Calculated properties

## Si(100)-2×1 fully terminated by H–Si–Si–H dimers, reaction Si-H* + TaCl5 → Si-Cl* + TaHCl4 (ligand's swap with surface hydrogen), A$_{cell}$ = 1.18 nm²
transition-state theory on HSE06-D3(BJ)//r²SCAN+rVV10 with a ωB97M-V cluster correction results
remark: not checked against measurements
log10(r/s⁻¹) per free site from the gas at 1 Torr and 100 °C: -2.3
log10(r/s⁻¹) per free site from the gas at 1 Torr and 200 °C: -1.8
log10(r/s⁻¹) per free site from the gas at 1 Torr and 300 °C: -1.4
log10(r/s⁻¹) per free site from the gas at 1 Torr and 400 °C: -1.1
log10(k/s⁻¹) from the adsorbed state at 100 °C: -1.9
log10(k/s⁻¹) from the adsorbed state at 200 °C: 1.1

## InN(0001) with co-adsorbed H on surrounding sites, reaction Ga(CH3)3(g) + NH2* → NH(Ga(CH3)2)* + CH4(g) (exchange with a surface group; the two bonds swap partners) at a surface In atom, three-quarters of the surface atoms H-terminated, an adjacent In among them, A = 1.30 nm² per cell
transition-state theory on r²SCAN+rVV10 results
remark: not checked against measurements; other bonds change too; the surface rearranged as it relaxed
log10(rate/s⁻¹) per free site from the gas at 1 Torr, 400 °C: -2.8
log10(rate/s⁻¹) per free site from the gas at 1 Torr, 550 °C: -2.2
log10(rate/s⁻¹) per free site from the gas at 1 Torr, 700 °C: -1.7

## α-SiO$_{2}$ (quartz) (10-10) with 7.6 vicinal Si–OH per nm², etch step (*O)2Si(OH)2 + H2O(g) → (*O)Si(OH)3 + *OH (H2O breaking the Si-O back bond, with a neighbouring group of the surface as the proton's relay; once the site has reacted with 1 H2O), A$_{cell}$ = 1.31 nm²
transition-state theory on rev-vdW-DF2//r²SCAN+rVV10 results
remark: r2SCAN+rVV10 missed its lab check on barriers; a higher saddle may lie on the way
log10(r/s⁻¹) for barrier crossing per vacant site from the gas at 1 Torr and 25 °C: -13.0
log10(r/s⁻¹) for barrier crossing per vacant site from the gas at 1 Torr and 250 °C: -7.1
log10(r/s⁻¹) for barrier crossing per vacant site from the gas at 1 Torr and 600 °C: -3.8
log10(k/s⁻¹) for barrier crossing from the adsorbed state at 25 °C: -11.9
log10(k/s⁻¹) for barrier crossing from the adsorbed state at 250 °C: -1.9
log10(k/s⁻¹) for barrier crossing from the adsorbed state at 600 °C: 3.4

## Ge(110):H, reaction GaCl3(g) + H* → GaCl2* + HCl(g) (exchange with a surface group; the two bonds swap partners) at a surface Ge atom, in-plane supercell area 1.36 nm²
transition-state theory on rev-vdW-DF2//r²SCAN+rVV10 results
remark: not checked against measurements
log10(rate/s⁻¹) per free site from the gas at 1 Torr, 300 °C: -3.8
log10(rate/s⁻¹) per free site from the gas at 1 Torr, 400 °C: -2.9
log10(rate/s⁻¹) per free site from the gas at 1 Torr, 500 °C: -2.2
log10(k/s⁻¹) from the adsorbed state at 300 °C: 2.3
log10(k/s⁻¹) from the adsorbed state at 400 °C: 3.9
log10(k/s⁻¹) from the adsorbed state at 500 °C: 5.1

## 2×1-reconstructed Si$_{0.5}$Ge$_{0.5}$(100) surface, one Cl per dimer atom, etch step H(g) → H (on the site's own Ge), with the surface's Ge-Si and Ge-Cl parted, and Si-Cl formed (the first reaction of H• near the Ge-Si back bond of (*Si)GeCl3; once the site has reacted with 2 Cl2), one Ge at the site coordinated before the step to Cl at 2.17, 2.17 and 2.17 Å and Si at 2.52 Å, 1.22 nm² simulation cell
transition-state theory on r²SCAN+rVV10 results
remark: this method missed its lab check on barriers; another bond may react more easily; includes the strain of a crowded layer; one random arrangement of the alloy; semilocal DFT tends to lower or remove radicals' barriers; the path was followed in a higher electronic state
log10(rate/s⁻¹) per free site, from the gas at 1 Torr and 25 °C: 1.4
log10(rate/s⁻¹) per free site, from the gas at 1 Torr and 250 °C: 2.9
log10(rate/s⁻¹) per free site, from the gas at 1 Torr and 600 °C: 3.8

## β-phase Si$_{3}$N$_{4}$ (0001) surface functionalized with NH$_{2}$ at 6.0 groups/nm² and NH at 6.0 groups/nm², etch step (*N)2(*NH)Si(SH) + HCl(g) → (*N)2(*NH)SiCl + H2S(g) (HCl replacing SH), A$_{cell}$ = 1.50 nm²
transition-state theory on r²SCAN+rVV10 results
remark: this method missed its lab check on barriers; a higher saddle may lie on the way; a lower path may exist; the saddle may be that of another motion
log10(r/s⁻¹) for barrier crossing per vacant site from the gas at 1 Torr and 250 °C: -8.5
log10(r/s⁻¹) for barrier crossing per vacant site from the gas at 1 Torr and 600 °C: -3.6

## otherwise clean (001) surface of InAs in the β2(2×4) structure, reaction H2(g) + CH3* → H* + CH4(g) (exchange with a surface group; the molecule's H atom bonds to the surface group's C atom, and the rest of the molecule stays on the surface) at a surface In atom at the trench's edge, As-H at a neighbouring site, 2.96 nm² periodic surface cell
transition-state theory on r²SCAN+rVV10 results
remark: not checked against measurements
log10(rate/s⁻¹) per free site from the gas at 1 Torr, 400 °C: -6.5
log10(rate/s⁻¹) per free site from the gas at 1 Torr, 550 °C: -4.8
log10(rate/s⁻¹) per free site from the gas at 1 Torr, 700 °C: -3.6

## InF$_{3}$(01-12), ligand transfer F* + SiCl3(CH3) → Cl* + SiFCl2(CH3), which hands Cl to a top In atom (originally bonded to 6 F), 1.17 nm² slab cell
transition-state theory on HSE06-D3(BJ)//r²SCAN+rVV10 results
remark: r2SCAN+rVV10 missed its lab check on barriers
log10(rate/s⁻¹) per free site, from the gas at 1 Torr and 150 °C: 2.4
log10(rate/s⁻¹) per free site, from the gas at 1 Torr and 250 °C: 2.2
log10(rate/s⁻¹) per free site, from the gas at 1 Torr and 350 °C: 2.0
log10(k/s⁻¹) from the adsorbed state at 150 °C: 8.7
log10(k/s⁻¹) from the adsorbed state at 250 °C: 9.5
log10(k/s⁻¹) from the adsorbed state at 350 °C: 10.0

## chlorinated α-Al$_{2}$O$_{3}$(0001) carrying 5.1 terminal Cl and 5.1 μ-OH groups per nm², reaction O-H* + TiCl4 → O-TiCl3* + HCl (first ligand exchange), A$_{cell}$ = 1.37 nm²
transition-state theory on r²SCAN+rVV10 results
remark: this method missed its lab check on barriers
log10(r/s⁻¹) per free site from the gas at 1 Torr and 100 °C: -21.2
log10(r/s⁻¹) per free site from the gas at 1 Torr and 200 °C: -16.2
log10(r/s⁻¹) per free site from the gas at 1 Torr and 300 °C: -12.9
log10(r/s⁻¹) per free site from the gas at 1 Torr and 400 °C: -10.5
log10(k/s⁻¹) from the adsorbed state at 100 °C: -13.0
log10(k/s⁻¹) from the adsorbed state at 200 °C: -7.4

## otherwise H-covered 2×1 surface of 3C-SiC(001), reaction NH3(g) → NH2* + H* (dissociative adsorption) at the two atoms of one dimer (bare Si and bare Si), in-plane supercell area 1.52 nm²
transition-state theory on rev-vdW-DF2//r²SCAN+rVV10 results
remark: r2SCAN+rVV10 missed its lab check on barriers
log10(rate/s⁻¹) per free site from the gas at 1 Torr, 1600 °C: 4.7
log10(k/s⁻¹) from the adsorbed state at 1100 °C: 10.3
log10(k/s⁻¹) from the adsorbed state at 1350 °C: 10.7
log10(k/s⁻¹) from the adsorbed state at 1600 °C: 11.0

## clean InSb(110), reaction Sb(CH3)3(g) → Sb(CH3)2* + CH3* (dissociative adsorption; Sb(CH3)2 goes to the Sb atom and CH3 to the In atom) at two bonded surface atoms (bare In and bare Sb), 1.80 nm² cell
transition-state theory on HSE06-D3(BJ)//r²SCAN+rVV10 results
remark: r2SCAN+rVV10 missed its lab check on barriers
log10(rate/s⁻¹) per free site from the gas at 1 Torr, 300 °C: -6.1
log10(rate/s⁻¹) per free site from the gas at 1 Torr, 400 °C: -5.1
log10(rate/s⁻¹) per free site from the gas at 1 Torr, 500 °C: -4.4
log10(k/s⁻¹) from the adsorbed state at 300 °C: -4.5
log10(k/s⁻¹) from the adsorbed state at 400 °C: -2.0
log10(k/s⁻¹) from the adsorbed state at 500 °C: -0.2

## c(4×4)β reconstruction of clean AlAs(001), reaction AsH3(g) → AsH2* + H* (dissociative adsorption) at the two atoms of one dimer (bare As and bare As), middle dimer in the block, 1.28 nm² in-plane cell
transition-state theory on rev-vdW-DF2//r²SCAN+rVV10 results
remark: r2SCAN+rVV10 missed its lab check on barriers
log10(r/s⁻¹) per free site from the gas at 1 Torr and 400 °C: -6.5
log10(r/s⁻¹) per free site from the gas at 1 Torr and 550 °C: -4.6
log10(r/s⁻¹) per free site from the gas at 1 Torr and 700 °C: -3.3
log10(k/s⁻¹) from the adsorbed state at 400 °C: 1.3
log10(k/s⁻¹) from the adsorbed state at 550 °C: 3.3

## α-AlF3(11-20), ligand transfer F* + HI → I* + HF, which hands I to a top Al atom (originally bonded to 5 F), 1.39 nm² cell
transition-state theory on HSE06-D3(BJ)//r²SCAN+rVV10 results
remark: r2SCAN+rVV10 missed its lab check on barriers; the products lie above the transition state
log10(rate/s⁻¹) per free site, from the gas at 1 Torr and 150 °C: 3.9
log10(rate/s⁻¹) per free site, from the gas at 1 Torr and 250 °C: 3.6
log10(rate/s⁻¹) per free site, from the gas at 1 Torr and 350 °C: 3.4
log10(k/s⁻¹) from the adsorbed state at 150 °C: 7.3
log10(k/s⁻¹) from the adsorbed state at 250 °C: 8.2
log10(k/s⁻¹) from the adsorbed state at 350 °C: 8.9

## GaAs(111)B-2×2 free of foreign adsorbates, reaction Si2H6(g) → SiH3* + SiH3* (dissociative adsorption) at two atoms of one trimer (bare As and bare As), in-plane supercell area 1.66 nm²
transition-state theory on ωB97M-V//r²SCAN+rVV10 results
remark: r2SCAN+rVV10 missed its lab check on barriers
log10(rate/s⁻¹) per free site from the gas at 1 Torr, 400 °C: -11.9
log10(rate/s⁻¹) per free site from the gas at 1 Torr, 550 °C: -9.2
log10(rate/s⁻¹) per free site from the gas at 1 Torr, 700 °C: -7.4
log10(k/s⁻¹) from the adsorbed state at 400 °C: -5.0
log10(k/s⁻¹) from the adsorbed state at 550 °C: -1.8
log10(k/s⁻¹) from the adsorbed state at 700 °C: 0.5

## NH$_{2}$/H-terminated GaN(10-10) (one NH$_{2}$ per surface Ga, one H per surface N), reaction NH2* + H2O2 → OOH* + NH3 (surface group's replacement), A$_{cell}$ = 0.99 nm²
transition-state theory on rev-vdW-DF2//r²SCAN+rVV10 results
remark: not checked against measurements
log10(r/s⁻¹) per free site from the gas at 1 Torr and 100 °C: -0.5
log10(r/s⁻¹) per free site from the gas at 1 Torr and 200 °C: -0.3
log10(r/s⁻¹) per free site from the gas at 1 Torr and 300 °C: -0.2
log10(r/s⁻¹) per free site from the gas at 1 Torr and 400 °C: -0.1
log10(k/s⁻¹) from the adsorbed state at 100 °C: 1.0
log10(k/s⁻¹) from the adsorbed state at 200 °C: 3.4

## bare θ-TaN(0001), ending in Ta, etch step SF6(g) → 3 F (each on 1 Ta) + SF3 (near the surface, with no covalent bond to it), where the SF3 is held as a cation (SF6 breaking its S-F bond), 0.89 nm² cell
transition-state theory on r²SCAN+rVV10 results
remark: not checked against measurements; its electronic state is in doubt; the surface is metastable, as it has a lower form
log10(rate/s⁻¹) per free site, from the gas at 1 Torr and 250 °C: 4.4
log10(rate/s⁻¹) per free site, from the gas at 1 Torr and 600 °C: 4.3

## H-precovered Ge$_{0.875}$Sn$_{0.125}$(001)-(2×1), reaction site excepted, under −1.9% epitaxial strain to match Ge, reaction Si2H6(g) → SiH3* + SiH3* (dissociative adsorption) at the two atoms of one dimer (bare Ge and bare Ge), in-plane supercell area 2.56 nm²
transition-state theory on rev-vdW-DF2//r²SCAN+rVV10 results
remark: r2SCAN+rVV10 missed its lab check on barriers; one random arrangement of the alloy
log10(rate/s⁻¹) per free site from the gas at 1 Torr, 300 °C: 0.3
log10(rate/s⁻¹) per free site from the gas at 1 Torr, 400 °C: 0.5
log10(rate/s⁻¹) per free site from the gas at 1 Torr, 500 °C: 0.6
log10(k/s⁻¹) from the adsorbed state at 300 °C: 7.6
log10(k/s⁻¹) from the adsorbed state at 400 °C: 8.2
log10(k/s⁻¹) from the adsorbed state at 500 °C: 8.7

## Au(111) at zero adsorbate coverage, etch step CH3F(g) → CH3 (on 1 Au) + F (on 2 Au) (CH3F breaking its C-F bond), 1.16 nm² slab cell
transition-state theory on RPBE//r²SCAN+rVV10 results
remark: not checked against measurements; a structure isn't fully relaxed
log10(rate/s⁻¹) per free site, from the gas at 1 Torr and 25 °C: -39.8
log10(rate/s⁻¹) per free site, from the gas at 1 Torr and 250 °C: -21.1
log10(rate/s⁻¹) per free site, from the gas at 1 Torr and 600 °C: -10.9

## hydroxylated monoclinic HfO$_{2}$(-111) with 2.3 terminal and 2.3 bridging OH/nm², reaction W(CO)6 → W(CO)5* + CO (neutral ligand's displacement), in-plane supercell area 1.31 nm²
transition-state theory on ωB97M-V//r²SCAN+rVV10 results
remark: not checked against measurements; the barrier may be largely the molecule's release from another site
log10(rate/s⁻¹) per free site from the gas at 1 Torr, 100 °C: -7.7
log10(rate/s⁻¹) per free site from the gas at 1 Torr, 200 °C: -6.0
log10(rate/s⁻¹) per free site from the gas at 1 Torr, 300 °C: -5.0
log10(rate/s⁻¹) per free site from the gas at 1 Torr, 400 °C: -4.2

## non-crystalline Ta$_{2}$O$_{5}$ bearing 4.7 surface OH groups per nm², reaction O-AlMe2* + H2O → O-AlMe(OH)* + CH4 (co-reactant's ligand exchange; following O-H* + AlMe3 → O-AlMe2* + CH4; the grafted Al is bonded to one O and one OH of the surface), A$_{cell}$ = 1.27 nm²
transition-state theory on r²SCAN+rVV10 results
remark: this method missed its lab check on barriers; a lower path may exist; one patch of a glass that a learned potential made
log10(r/s⁻¹) per free site from the gas at 1 Torr and 200 °C: 0.8
log10(r/s⁻¹) per free site from the gas at 1 Torr and 300 °C: 0.9
log10(r/s⁻¹) per free site from the gas at 1 Torr and 400 °C: 0.9
log10(k/s⁻¹) from the adsorbed state at 100 °C: -0.6
log10(k/s⁻¹) from the adsorbed state at 200 °C: 2.1
log10(k/s⁻¹) from the adsorbed state at 300 °C: 3.8

## hydroxyl-terminated β-Ga$_{2}$O$_{3}$(010), 5.8 terminal OH and 5.8 bridging OH per nm², reaction OH* + EtOH → OEt* + H2O (surface group's replacement), in-plane supercell area 1.37 nm²
transition-state theory on ωB97M-V//r²SCAN+rVV10 results
remark: not checked against measurements; the barrier may be largely the molecule's release from another site; the products lie above the transition state
log10(rate/s⁻¹) per free site from the gas at 1 Torr, 200 °C: 3.7
log10(rate/s⁻¹) per free site from the gas at 1 Torr, 300 °C: 3.2
log10(rate/s⁻¹) per free site from the gas at 1 Torr, 400 °C: 2.8
log10(k/s⁻¹) from the adsorbed state at 100 °C: 3.0
log10(k/s⁻¹) from the adsorbed state at 200 °C: 5.1
log10(k/s⁻¹) from the adsorbed state at 300 °C: 6.4

## H-covered AlN(000-1), reaction CH3(g) + H* → CH4(g) (abstraction by a radical) at a surface N atom, H on three top atoms in four, 1.00 nm² cell
transition-state theory on RPBE//r²SCAN+rVV10 results
remark: r2SCAN+rVV10 missed its lab check on barriers
log10(r/s⁻¹) per free site from the gas at 1 Torr and 1100 °C: 2.7
log10(r/s⁻¹) per free site from the gas at 1 Torr and 1350 °C: 3.1
log10(r/s⁻¹) per free site from the gas at 1 Torr and 1600 °C: 3.4

## amorphous ZrF$_{4}$, ligand transfer F* + SiCl2(CH3)2 → Cl* + SiFCl(CH3)2, which hands Cl to a top Zr atom (originally bonded to 6 F), 1.39 nm² slab cell
transition-state theory on ωB97M-V//r²SCAN+rVV10 results
remark: r2SCAN+rVV10 missed its lab check on barriers; one site of one small amorphous model
log10(rate/s⁻¹) per free site, from the gas at 1 Torr and 150 °C: -2.1
log10(rate/s⁻¹) per free site, from the gas at 1 Torr and 250 °C: -1.7
log10(rate/s⁻¹) per free site, from the gas at 1 Torr and 350 °C: -1.3
log10(k/s⁻¹) from the adsorbed state at 150 °C: 3.9
log10(k/s⁻¹) from the adsorbed state at 250 °C: 5.5
log10(k/s⁻¹) from the adsorbed state at 350 °C: 6.6

## clean In$_{2}$O$_{3}$(111) surface of the bixbyite phase, ligand transfer O* + CF4 → O-CF3* + F*, which hands F to a top In atom (originally bonded to 5 O), 1.78 nm² slab cell
transition-state theory on RPBE//r²SCAN+rVV10 results
remark: not checked against measurements; the ligand ends on another atom
log10(rate/s⁻¹) per free site, from the gas at 1 Torr and 150 °C: -31.4
log10(rate/s⁻¹) per free site, from the gas at 1 Torr and 250 °C: -25.0
log10(rate/s⁻¹) per free site, from the gas at 1 Torr and 350 °C: -20.5

## clean monoclinic WO$_{3}$(001) surface, etch step NF3(g) → F (on 1 W) + NF2 (on 1 O) (NF3 breaking its N-F bond), 1.08 nm² slab cell
transition-state theory on HSE06-D3(BJ)//r²SCAN+rVV10 results
remark: not checked against measurements
log10(rate/s⁻¹) per free site, from the gas at 1 Torr and 25 °C: -18.3
log10(rate/s⁻¹) per free site, from the gas at 1 Torr and 250 °C: -9.9
log10(rate/s⁻¹) per free site, from the gas at 1 Torr and 600 °C: -5.2
log10(k/s⁻¹) from the adsorbed state at 25 °C: -11.7
log10(k/s⁻¹) from the adsorbed state at 250 °C: -1.4
log10(k/s⁻¹) from the adsorbed state at 600 °C: 4.2